Computed values

r2SCAN+rVV10 on rev-vdW-DF2 geometries run on Cu(111) (clean surface), ordered monolayer of the sulfonic acid C18H38O3S (R-SO3H → RSO3* + ½ H2, R = octadecyl), 5.21 molecules per nm², 2 per cell (remark: not checked against measurements) finished: SAM formation energy per molecule vs the unfunctionalized surface and gas-phase precursor (negative if exothermic) = -2.72 eV, bare-substrate work function = 4.95 eV